| Compound | System | Method | Remark | Result |
|---|---|---|---|---|
| aqueous cleavage of the Si-O bond of Si(OH)3-OH by HO2⁻ (keeping its O-O bond) | extra explicit waters: 3, etchant: 1 M, mechanism: associative | ωB97M-V/SMD//B3LYP-D4 | this method missed its lab check | reactant complex (RC) electronic energy relative to infinitely separated reactants -77.9 kJ/mol; Eel(TS1, Si-O formation) − Eel(separated reactants) -41.1 kJ/mol; electronic energy of INT (adduct) relative to infinitely separated reactants -62.6 kJ/mol; E_elec(TS2, Si–O breaking and H transfer) − E_elec(separated reactants) -11.0 kJ/mol; electronic energy change from the isolated reactants to the product complex -59.2 kJ/mol |
| water attack facilitated by NH3(aq) on the SiN_x model cluster Si(NH2)2(OH)-NHSiH3 with rupture of the Si–N bond | extra explicit waters: 3, etchant: 1 M, mechanism: associative | ωB97M-V/SMD//B3LYP-D4 | this method missed its lab check | reactant complex (RC) electronic energy relative to infinitely separated reactants -37.6 kJ/mol; TS1 electronic energy relative to infinitely separated reactants (Si-O bond forming, H transferring) -13.3 kJ/mol; Eel(INT1, adduct) − Eel(separated reactants) -28.9 kJ/mol; ΔE(TS2, H transfer) relative to separated reactants -19.8 kJ/mol; electronic energy of the second intermediate (adduct) relative to the isolated reactants -75.0 kJ/mol; electronic energy of the third saddle point (H transfer) relative to the separated-reactant limit -27.1 kJ/mol |
| H3PO4-assisted hydrolysis of the Si–O bond in Si(OH)3-OGa(OH)2(H2O) (gallium silicate cluster model) in aqueous solution | extra explicit waters: 3, etchant: 1 M, mechanism: associative | ωB97M-V/SMD//B3LYP-D4 | this method missed its lab check; includes the metal's uptake of water; the metal may hold too few waters; forms with a further bridge, which can be much lower, were left out | reactant complex (RC) electronic energy relative to infinitely separated reactants -101.0 kJ/mol; Eel(TS1, Si-O formation) − Eel(separated reactants) -40.8 kJ/mol; Eel(INT1, adduct) − Eel(separated reactants) -44.6 kJ/mol; electronic energy ΔE of the second TS (transfer of 2 H) measured from the separated reactants -24.4 kJ/mol; electronic energy of the second intermediate (adduct) relative to the isolated reactants -46.8 kJ/mol; ΔE_elec of the third TS (2 H transfers) relative to the isolated reactants -34.5 kJ/mol |
| aqueous cleavage of the Hf-N bond of Hf(NH2)3-NHHf(NH2)3 (a cluster model of a nitrogen-rich nitride of Hf) by HF | 3 additional explicit waters, etchant concentration 1 mol/L, via initial coordination of the entering group to the metal | ωB97M-V/SMD//B3LYP-D4 | this method missed its lab check; includes the metal's uptake of water; the metal may hold too few waters; forms with a further bridge, which can be much lower, were left out | reactant complex (RC) electronic energy relative to infinitely separated reactants -494.3 kJ/mol; Eel(TS1, Hf-F formation) − Eel(separated reactants) -491.6 kJ/mol; Eel(intermediate) − Eel(separated reactants) with the bond intact and a new non-H2O ligand on the metal -560.2 kJ/mol; electronic energy of TS2 (Hf-N bond cleavage) relative to the separated reactants -507.5 kJ/mol; electronic energy change from the isolated reactants to the product complex -517.5 kJ/mol |